Simulation summary

## Eu2H3Cl [P-3m1]
r²SCAN results
V/N: 15.8 A^3/atom

## Ti2NiAl3 [No. 166]
MACE-MPA-0 (machine-learned potential) results
remark: without LO-TO splitting
top zone-centre optical mode: 446 cm-1